According to DFT-PBEsol, Rb3K2AgBiSb in No. 160 (remark: doubtful) has a directionally averaged hole effective mass (harmonic mean) of 0.872 m₀.
According to rMGGAC, In2Al4P3Sb3 in No. 156 has a directionally averaged hole effective mass (harmonic mean) of 0.327 m₀.
According to DFT-PBEsol, Na4AgI5 in Immm has a directionally averaged hole effective mass (harmonic mean) of 1.181 m₀, a G_Hill of 9.48 GPa, a Hill Young's modulus EH of 24.65 GPa, a ν_VRH of 0.301 and a longitudinal sound speed in the polycrystalline material of 2.745 km s⁻¹.
According to DFT-PBEsol, HfSn2SiO8 in Cmm2 has a directionally averaged hole effective mass (harmonic mean) of 1.647 m₀, a G_Hill of 110.9 GPa, a Hill Young's modulus EH of 285.1 GPa, a ν_VRH of 0.285 and a longitudinal sound speed in the polycrystalline material of 7.189 km s⁻¹.
According to DFT-r2SCAN, MgZn4S3Te2 in No. 8 (remark: doubtful) has a directionally averaged hole effective mass (harmonic mean) of 0.364 m₀.
At the DFT-PBEsol level, SnHfSi2O8 in No. 65 shows a directionally averaged hole effective mass (harmonic mean) of 1.502 m₀, a G_Hill of 132.3 GPa, a Hill Young's modulus EH of 337.3 GPa, a ν_VRH of 0.274 and a longitudinal sound speed in the polycrystalline material of 8.003 km s⁻¹.
According to DFT-PBEsol, Sr6Sb2AsBr3 in No. 12 has a directionally averaged hole effective mass (harmonic mean) of 0.473 m₀, a G_Hill of 15.02 GPa, a Hill Young's modulus EH of 37.74 GPa, a highest phonon frequency at q = 0 for the cell used in the calculation of 155.9 cm-1, a ΔE_mix vs. R-3m Sr2SbBr and R-3m Sr2AsBr of 3.241 meV/atom and a ν_VRH of 0.257.
At the DFT-PBEsol level, ordered GaP0.6As0.4 in No. 44 shows a directionally averaged hole effective mass (harmonic mean) of 0.176 m₀, a G_Hill of 49.13 GPa, a Hill Young's modulus EH of 121.9 GPa, a ν_VRH of 0.241 and a calculated Vickers hardness (empirical relation) of 7.419 GPa.
At the optB88-vdW level, ordered WS1.5Te0.5 in No. 6 shows a directionally averaged hole effective mass (harmonic mean) of 0.907 m₀.
According to DFT-PBEsol, Na2LiS3 in No. 8 has a directionally averaged hole effective mass (harmonic mean) of 1.615 m₀, a G_Hill of 9.48 GPa, a Hill Young's modulus EH of 24.81 GPa, a ν_VRH of 0.309 and a longitudinal sound speed in the polycrystalline material of 4.226 km s⁻¹.
At the DFT-PBEsol level, BaMgAg2V2O8 in No. 147 (remark: doubtful) shows a directionally averaged hole effective mass (harmonic mean) of 2.128 m₀.
According to DFT-PBEsol, Mg2HgZn2Se5 in R3m has a directionally averaged hole effective mass (harmonic mean) of 0.257 m₀, a G_Hill of 17.58 GPa, a Hill Young's modulus EH of 47.53 GPa, a C11 of 78.36 GPa and a C12 of 42.44 GPa.